oxygen vacancy near the a-SiO2/a-InGaZnO4 interface, 5.9 Å into the amorphous SiO2 from interface 2, total charge 0, reaction: Si-Si + H2 → Si-H + H-Si by HSE06 + transition-state theory with a kT/h prefactor (remark: one path at one site in one model; may include a change elsewhere in the stack; not checked against measurements) → log10 of the zero-point-corrected forward rate per second (at 125 °C) -20.1, log10 of the zero-point-corrected forward rate per second (at 400 °C) -6.4, log10 of the zero-point-corrected reverse rate per second (at 125 °C) -11.7, log10 of the zero-point-corrected reverse rate per second (at 400 °C) -1.4